Crystal; Space group; Case; Functional; Remark; Result; observed
β-Si3N4; -; -; vdW-DF-cx; -; calculated E_g^dir 4.484 eV; Si3N4 (c (cubic), Fd-3m): band gap = 4.8 eV
Mn2AlO5; Cmcm; -; DFT (r2SCAN); -; maximum local spin moment 3.450 Bohr magnetons; -
InSb; -; uniaxial [110] strain of -2%; PBE+D3; -; "E_strained − E_unstrained 2.403 meV/atom; longitudinal stress in uniaxial tension (+) or compression (−) -1.118 GPa"; -
Ba3FeN3; P6_3/m; -; hybrid DFT (HSE06); -; net magnetic moment μ 0.0 μB per atom; -
Ca2Sb; I4/mmm; -; DFT (r2SCAN); -; "Hill-averaged shear modulus G_H 29.36 GPa; isotropic Young's modulus in the Voigt–Reuss–Hill (VRH) scheme 69.92 GPa; single-crystal elastic constant C11 68.64 GPa; single-crystal elastic constant C12 16.65 GPa; single-crystal elastic constant C13 18.86 GPa; single-crystal elastic constant C33 97.92 GPa"; -
hcp Ag; P63/mmc; +1.5% biaxial strain in the (0001) plane; AM05; -; "DOS near E_F (about ±0.2 eV) 0.297 states/eV per atom; average electron speed at the Fermi level 12.99 10⁵ m/s"; -
anatase HfO2; I41/amd; -; SevenNet-0 (machine-learned potential); -; total energy relative to the CaF₂-type structure -76.70 meV/atom; -
As2Te2Se; R3m; lattice fixed to that of As2Te2S; PBE+D3(BJ); doubtful; "Hill-averaged shear modulus G_H 40.82 GPa; isotropic Young's modulus in the Voigt–Reuss–Hill (VRH) scheme 102.6 GPa; single-crystal elastic constant C11 126.4 GPa; single-crystal elastic constant C12 36.06 GPa; single-crystal elastic constant C13 52.66 GPa; single-crystal elastic constant C33 97.61 GPa"; -
RuCoSi4; P4/mmm; -; DFT-PBEsol; -; E_f -0.5 eV atom⁻¹; -
CdZn2Se3; P3m1; -; Stillinger-Weber (force field); -; "Hill-averaged shear modulus G_H 29.74 GPa; isotropic Young's modulus in the Voigt–Reuss–Hill (VRH) scheme 76.93 GPa; single-crystal elastic constant C11 114.4 GPa; single-crystal elastic constant C12 45.23 GPa; single-crystal elastic constant C13 36.55 GPa; single-crystal elastic constant C33 96.55 GPa"; -
AlBAs2; R3m; lattice fixed to that of AlBP2; DFT-PBEsol; without LO-TO splitting; highest phonon wavenumber at q = 0 (without LO–TO splitting) 708 cm^-1; -
AuZnH2; P4/mmm; -; PET-OMAD-S (machine-learned potential); doubtful: it relaxed to a cell whose proportions differ from the given one's by over 8%; mean atomic volume 12 Å³ per atom; -